DFT results

crystal & symmetry & system & functional & remark & magnetization M [Bohr magnetons per atom] \\
\hline
intermetallic HfCrRuAl & F$\bar{4}$3m & - & GGA-PBEsol & doubtful: the k-mesh, or the interpolation on it, may be too coarse & 0.75 \\
PbMoF$_{6}$ (lead molybdenum fluoride) & P312 & -3% axial strain in the [0001] direction & sX-LDA & - & 0.25 \\
intermetallic V$_{2}$Co$_{3}$Pd & C2 & fixed V$_{2}$Co$_{3}$Ni cell & GGA-PBEsol & - & 0.20 \\
Ag$_{2}$AlFeCl$_{6}$I$_{2}$ & P1 & AFM, alternating (010) planes & GGA-PBEsol & - & 0.00 \\